Relaxed structures from a DFT study of N on O's site next to N on O's site in SnO2 (P42/mnm)

They can include metastable forms, forms that only their symmetry keeps from distorting, and reference structures, such as a clean host or a free molecule. Many lattices were held, and may come from another functional. Learned potentials proposed many of the starting structures, and made any amorphous part.

A supercell with the defect (2 N, 78 O and 40 Sn atoms, charge +1, net moment 1 μB), relaxed in HSE06:
120
Lattice="9.5191 -4.7596 -6.4013 -4.7596 -9.5191 6.4013 -9.5191 4.7596 -6.4013" pbc="T T T"
O 0.935 -0.977 -11.189
O 1.476 -3.315 -9.575
O -1.463 -1.442 -9.613
Sn 0.028 -0.015 -9.605
O -3.303 1.476 -9.61
O -3.925 -5.591 -8.019
O -0.937 -3.833 -8.021
O 3.85 -3.845 -7.993
Sn -2.387 -2.371 -8.01
Sn 2.404 -2.377 -7.989
O -3.836 -0.919 -8.002
O 0.933 -0.931 -8
O -5.671 0.905 -8.006
N -2.886 -8.309 -6.536
O 3.279 -6.217 -6.392
O -1.495 -6.12 -6.426
Sn 4.758 -4.768 -6.397
Sn -4.804 -4.702 -6.383
Sn 0.001 -4.726 -6.405
O -3.311 -3.293 -6.398
O 1.468 -3.296 -6.4
O 6.263 -3.347 -6.405
O -6.222 -1.456 -6.388
O -1.457 -1.459 -6.41
Sn -4.758 -0.01 -6.395
Sn -0.001 -0.009 -6.413
O -8.067 1.429 -6.388
O -3.316 1.471 -6.41
Sn -9.46 4.675 -6.423
O -5.566 -8.578 -4.846
O 3.796 -8.583 -4.838
Sn -7.077 -7.189 -4.823
Sn -2.326 -7.147 -4.794
Sn 2.337 -7.129 -4.798
Sn 7.138 -7.143 -4.805
O -3.865 -5.727 -4.834
O 0.892 -5.68 -4.802
O 5.686 -5.68 -4.803
O -5.713 -3.836 -4.77
O -0.903 -3.802 -4.796
O 3.853 -3.819 -4.8
Sn -7.162 -2.367 -4.789
Sn -2.375 -2.373 -4.801
Sn 2.382 -2.378 -4.796
O -8.603 -0.917 -4.798
O -3.834 -0.929 -4.798
O 0.936 -0.916 -4.801
O -5.677 0.881 -4.778
Sn -7.128 2.328 -4.775
O -0.842 -8.562 -4.654
Sn -9.422 -4.884 -3.311
O -1.438 -10.995 -3.185
Sn 4.688 -9.456 -3.232
O -3.288 -8.066 -3.202
O 1.484 -8.073 -3.177
O 6.196 -8.049 -3.209
O -6.25 -6.204 -3.2
O -1.476 -6.183 -3.197
O 3.291 -6.206 -3.211
Sn -4.748 -4.777 -3.204
Sn 4.761 -4.769 -3.207
Sn -0.004 -4.743 -3.201
O -8.15 -3.302 -3.17
O -3.299 -3.317 -3.21
O 1.49 -3.318 -3.204
O -10.942 -1.456 -3.25
O -6.241 -1.476 -3.186
O -1.468 -1.44 -3.198
Sn -9.498 0.021 -3.203
Sn -4.752 -0.023 -3.188
O -3.273 1.426 -3.189
Sn 0.035 -9.544 -3.142
Sn -11.989 -2.139 -1.691
Sn 2.408 -11.924 -1.598
O 0.943 -10.466 -1.57
O -5.677 -8.597 -1.615
O -0.915 -8.595 -1.58
O 3.809 -8.561 -1.595
Sn -7.142 -7.143 -1.6
Sn -2.379 -7.143 -1.611
Sn 2.368 -7.109 -1.594
O -3.847 -5.694 -1.601
O 0.907 -5.675 -1.601
O -8.691 -5.602 -1.582
O -5.7 -3.85 -1.61
O -0.923 -3.831 -1.6
Sn -7.151 -2.388 -1.583
Sn -2.382 -2.385 -1.606
Sn 2.39 -2.427 -1.581
O 0.912 -1.007 -1.641
O -8.617 -0.93 -1.598
O -3.851 -0.948 -1.593
N -11.229 -3.9 -0.853
O -1.446 -10.973 0.015
O 3.325 -10.982 -0.01
Sn 0.003 -9.513 -0.012
O -3.301 -8.072 -0.014
O 1.45 -8.053 0.015
O -10.935 -6.34 0.043
O -6.245 -6.208 -0.011
O -1.461 -6.227 -0.002
Sn -4.765 -4.758 -0.011
Sn -0.015 -4.76 0.002
O -8.13 -3.294 -0.007
O -3.305 -3.305 -0.004
O -1.454 -1.463 -0.004
Sn -9.556 -4.789 0.122
O 0.974 -10.491 1.529
O -5.674 -8.602 1.59
O -0.914 -8.629 1.626
Sn -7.13 -7.159 1.604
Sn -2.398 -7.149 1.571
O -8.583 -5.71 1.644
O -3.855 -5.665 1.602
O -0.923 -3.834 1.605
O -1.451 -10.947 3.228
Sn -4.745 -9.519 3.194
O -3.318 -8.011 3.179
O -6.22 -6.216 3.199
O -5.605 -8.587 4.821
